Formula & Case & Method & Remark & d_min(O–Al) [Å] & Maximum O–Al bond length [Å] & O–Ru bond length to the adsorbate [Å] & r(H···A) as hydrogen-bond acceptor from O–H [Å] \\
\hline
hydroxylated alpha-phase Al₂O₃ (0001) with 15.3 × 10¹⁴ bridging OH groups per cm² & surface O atom (bonded to 2 Al, and to Ru of the adsorbate; accepting an H bond from O; 0.1 Å below the adsorbate-free surface's top heavy atom) beside the adsorbed product of the step O-H* + RuCp2 → O-Ru(C5H5)* + CpH, coverage 0.73 per nm² & r²SCAN+rVV10 & the product may have lower forms & 1.77 & 1.84 & 2.07 & 2.14 \\